PBEsol on r2SCAN geometries run on TiSi [Pnma], W diffusion by exchange with a vacancy, Ti-site substitution plus Ti vacancy, b < c < a cell convention (remark: the same calculation in r2SCAN missed its lab check) finished: extrinsic diffusion activation energy (fixed vacancy concentration) = 3.85 eV
PBEsol on r2SCAN geometries run on an extra Au atom in amorphous TiB2, relaxed from the largest voids, mean over sites (remark: not checked against measurements; a learned potential made the glass; the glass settled further at some sites) finished: solution energy referenced to bulk Au = 0.64 eV
r2SCAN+rVV10 run on (0001) face of β-Si₃N₄ bearing 6.0 NH₂ and 6.0 NH per 100 Å², reaction N-H* + SiHMe3 → N-SiMe3* + H2 (first ligand exchange), cell area 1.50 nm² finished: E_HOMO − E_vac of the slab after the reaction step with any gaseous product removed = -4.43 eV, lowest unoccupied eigenvalue of the final-state slab (E_vac = 0, any gas-phase product removed) = -0.64 eV, post-step minus pre-step surface dipole moment per cell (outward positive, any released gas excluded) = -0.15 e Å
HSE06 ΔSCF on r2SCAN+rVV10 geometries run on hydroxyl-covered (0001) face of alpha-Al₂O₃ bearing 15.3 bridged OH groups per square nanometre, C atom (bonded to O and 2 C; one of 6 alike) of intact adsorbed In(acac)3, coverage = 0.73/nm2 (remark: its lab check passed, but had no case like this; less sure, as electrons probably drifted into a level that the hole pulls down) finished: C 1s BE (vs. E_vac of the adsorbate-free surface, one-point calibration to experiment) = 291.57 eV
rev-vdW-DF2 run on a-InGaZnO₄ surface at a coverage of 6.9 OH/nm², band of the Zn-C stretch of CH2 bonded to C and Zn (mixed with the Ga-O stretch of O bonded to Ga, In and Zn; one mode per cell) at the reacting site after the step O-H* + ZnEt2 → O-ZnEt* + C2H6, 1.2 nm² surface cell (remark: one small patch, and a learned potential made the glass; the product may have lower forms) finished: average bond length for the stretching mode = 1.940 Å
LAK on r2SCAN geometries run on amorphous multicomponent oxide with In, Ga and Zn cations in a mole ratio of 3:2:1, O atom (bonded to 3 In and 1 Ga at 1.83 to 2.57 Å), defect-free, melt-quenched sample 8 (remark: such values missed their lab check; a learned potential made the glass; the sign means little, as η is near 1) finished: nuclear quadrupole coupling constant C_Q of ¹⁷O = -1.83 MHz
one-shot HSE06 on r2SCAN+rVV10 orbitals and geometries run on a free-standing (-111) film of 6 cation layers cut from monoclinic (P21/c) Hf0.5Zr0.5O2, Hf and Zr in alternate planes, bare, doped with 1 Ba for Hf and 1 O vacancy per 44 Å² cell, dopants in the second cation layer (remark: the same calculation in r2SCAN+rVV10 missed its lab check) finished: Ba segregation energy, middle-of-film reference, negative if energetically favored = -0.229 eV per Ba
LAK on r2SCAN geometries run on amorphous Ga2O3, O atom (bonded to 3 Ga; 3.32 Å from the defect) at an O vacancy (charge 0; the missing O was bonded to 3 Ga; nearest metals Ga at 1.4 Å, Ga at 1.7 Å, Ga at 2.3 Å, Ga at 3.3 Å and Ga at 3.4 Å) (remark: such values missed their lab check; a learned potential made the glass; includes a lasting rearrangement of the glass) finished: nuclear quadrupole coupling constant C_Q of ¹⁷O = 5.23 MHz
DD-PBE0 on HSE06 geometries run on HfO₂ [Pca2₁], complex formed by a missing O atom and Al replacing Hf, charge +2, spin 1/2, on the O site with 4 Hf at a mean 2.18 Å, about C1 symmetry, nucleus: Al with 6 O at 1.92 to 1.96 Å, part of the defect, 1.93 Å from the atom with the most spin (remark: the electron may be partly the host's own; the isotropic part lacks core polarization) finished: isotropic ²⁷Al HFCC = -26.2 MHz, ²⁷Al dipolar hyperfine coupling b (A∥ = a_iso + 2b) = 0.94 MHz
PBE0-D3(BJ)/SMD//B3LYP-D4 run on oxidation of the Ge–Si bond in GeH(OH)₂-SiH₃ (a cluster model of SiGe) by aqueous H₂O₂ in the presence of HCl, 3 extra waters included explicitly, relative to the preassociated etchant at 1 M, multistep oxidation path (remark: this method missed its lab check) finished: ΔG of the product complex vs. separated reactants (25 °C) = -439.7 kJ/mol
rev-vdW-DF2 run on CH₂CH₂I(ads) on Cl-precovered Rh(111) with an Cl areal density of 6.0 × 10^14 cm⁻², supercell area of 1.01 nm² finished: d(C_ads–Rh_surf), shortest = 2.12 Å, d(I_ads–Rh_surf), shortest = 2.66 Å, longest intra-adsorbate C-H bond length = 1.10 Å, r(C–C) within the adsorbate = 1.50 Å, internal C-I bond length of the adsorbate = 2.19 Å
harmonic transition-state theory on rev-vdW-DF2 run on dissociation of adsorbed Mo(CO)₆ into adsorbed Mo(CO)₅ and CO on the Si-terminated (112) surface of tetragonal MoSi₂ carrying 4.8 H atoms per nm², supercell area of 1.65 nm² (remark: this method missed its lab check on clean surfaces' barriers; may be too fast, as any rise to the separated fragments isn't counted) finished: log10 of the rate constant of the forward reaction in s⁻¹ at 200 °C = 4.4, log10 of the rate constant of the forward reaction in s⁻¹ at 300 °C = 5.5, log10 of the rate constant of the forward reaction in s⁻¹ at 400 °C = 6.3
r2SCAN+rVV10 run on hydroxylated wurtzite ZnO(0001), with 5.6 bridging OH per nm², surface O atom (bonded to H and 2 Zn; accepting an H bond from O; 0.1 Å above the adsorbate-free surface's top heavy atom) beside the adsorbed product of the step O-H* + Ta(NMe2)5 → O-Ta(NMe2)4* + HNMe2, coverage 0.92 per nm² (remark: the slab has an unscreened polarization field; the product may have lower forms) finished: r(O-H) = 0.96 Å, O-Zn bond length (min) = 2.03 Å, maximum bond distance r_max(O–Zn) = 2.10 Å, hydrogen-bond distance to the H of the donor O–H group = 1.87 Å
GGA-PBEsol run on Co [P6₃/mmc], unsupported (0001) film with a thickness of 0.79 nm, made, slab of 4 atomic layers, ordered N adlayer (9.6 atoms/nm²) on the top surface, 300 K, transport along [112̄0] (remark: not checked against measurements; a lower magnetic state may have been missed) finished: ballistic electrical conductance per unit width with a rigid -0.2 eV shift of the Fermi level = 10.5 G₀/nm, ballistic electrical conductance per unit width with a rigid -0.1 eV shift of the Fermi level = 10.8 G₀/nm, ballistic electrical conductance per unit width with a rigid +0.1 eV shift of the Fermi level = 10.2 G₀/nm, ballistic electrical conductance per unit width with a rigid +0.2 eV shift of the Fermi level = 9.92 G₀/nm
optB88-vdW//rev-vdW-DF2 run on C2H5 adsorbed on Si-terminated HfSi(210) (axes b < c < a) (remark: the same calculation in rev-vdW-DF2 missed its lab check) finished: formation energy relative to CH₄(g) and H₂(g) = 1.12 eV
r²SCAN run on amorphous Ga-Zn oxide (Ga:Zn = 5:1), Ga atom (bonded to 4 O; 3.21 Å from the defect) at interstitial H (charge -1; as a hydroxyl; nearest metals Ga at 2.3 Å, Ga at 2.4 Å, Ga at 2.6 Å, Ga at 2.7 Å and Zn at 3.1 Å) (remark: not checked against measurements; a learned potential made the glass; metals trap two of the electrons; without the cell's charged background, about 0.2 eV higher per unit of positive charge; with the core hole its sign may differ) finished: initial-state Ga 1s core-level binding energy shift relative to the Ga average in the defect-free film = 0.45 eV, initial-state Ga 1s core-level shift (CLS) from the same atom's binding energy in the pristine structure = -0.03 eV
CCSD(T) with measured sublimation enthalpies run on decomposition of W(CH₃)₆(g) into W(s) and 6 CH₃(g) finished: reaction enthalpy at 298 K = 6.26 eV
RPBE on rescaled r2SCAN geometries run on RhSi [P2₁3], (100) cleavage, B20-type, cleaved between planes 1.43 Å apart, both surfaces Rh+Si terminated (remark: not checked against measurements) finished: Griffith work of fracture after relaxation in a 1×1 in-plane cell (both fracture surfaces together) = 2.43 J/m2, unrelaxed cleavage energy (total for both faces) = 2.71 J/m2, critical stress σc for rigid cleavage, estimated at the r²SCAN peak-stress opening = 22.1 GPa
rev-vdW-DF2 run on reaction Co(acac)3(g) + SiH4(g) → CoSi(s) + 9/2 C2H4(g) + 6 CO(g) + 7/2 H2(g), acac: acetylacetonate (remark: this method missed its lab check, putting depositions too far uphill) finished: electronic energy of reaction = 9.75 eV, ΔG_rxn (200 °C, each gas at 1 bar) = -0.15 eV, ΔG_rxn (300 °C, each gas at 1 bar) = -1.97 eV, ΔG_rxn (400 °C, each gas at 1 bar) = -3.77 eV
harmonic transition-state theory on optB88-vdW//rev-vdW-DF2 run on the reaction SiH3N(CH3)2* → SiH2N(CH3)2* + H* on Si-terminated Mo3Si(110) precovered with 7.4 Br per nm², 1.35 nm² cell (remark: the same calculation in rev-vdW-DF2 missed its lab check on clean surfaces' barriers; getting through the layer probably has a higher barrier; may be too fast, as any rise to the separated fragments isn't counted) finished: log10 of the rate constant of the forward reaction in s⁻¹ at 200 °C = -3.2, log10 of the rate constant of the forward reaction in s⁻¹ at 300 °C = -1.0, log10 of the rate constant of the forward reaction in s⁻¹ at 400 °C = 0.5, base-10 logarithm of the reaction probability per incident gas molecule at 300 °C, if not blocked by the layer = -12.7
optB88-vdW on rev-vdW-DF2 geometries run on bare CoSi2(111), ending in a Si-Co-Si trilayer, ordered monolayer of the carboxylic acid C11H5F17O2 (R-COOH → RCOO* + ½ H2, R = 1H,1H,2H,2H-perfluorodecyl), 3.28 molecules per nm², 2 per cell (remark: this kind of calculation missed its lab check; such changes were mostly too negative; noisy by about 0.05 eV) finished: work function shift relative to the uncoated surface = -0.30 eV
PBEsol on HSE06 geometries run on 4H-SiC, complex formed by Ti replacing Si and P replacing Si, 4H polytype, charge 0, spin 1/2, on the quasi-cubic site of Si and the quasi-cubic site of Si, about C1 symmetry, nucleus: Si with 4 C at 1.87 to 1.90 Å, 3.03 Å from the atom with the most spin finished: Voronoi spin population of the atom = 0.016 electrons
harmonic transition-state theory on RPBE//rev-vdW-DF2 run on dissociation step Al(CH₃)₂Cl(a) → Al(CH₃)Cl(a) + CH₃(a) on the Al-terminated Al₃Ti(110) slab with extra Al preadsorbed at an areal density of 17.1 nm⁻², supercell area of 1.4 nm² (remark: the barrier may be too high, as the path starts above the reactants' lowest state; may be too fast, as any rise to the separated fragments isn't counted) finished: log10 of the rate constant of the forward reaction in s⁻¹ at 200 °C = 8.0, log10 of the rate constant of the forward reaction in s⁻¹ at 300 °C = 8.7, log10 of the rate constant of the forward reaction in s⁻¹ at 400 °C = 9.2, log10 of the fraction of gas-phase collisions with the surface that lead to reaction at 300 °C = -7.0
rev-vdW-DF2 run on atomic O on the Si/Ti-terminated C54-TiSi2(131) surface, axes a < b < c, the most weakly bound atom of an adsorbed layer of 9.5 O atoms/nm² (7 per cell), with the others left on the surface, most stable site finished: O height above the topmost atoms of the clean surface = 1.30 Å, shortest O–Si distance = 1.67 Å, shortest O–Ti distance = 1.88 Å, distance from O to its nearest O neighbor in the adlayer = 2.83 Å, net Bader charge of O = -1.33 e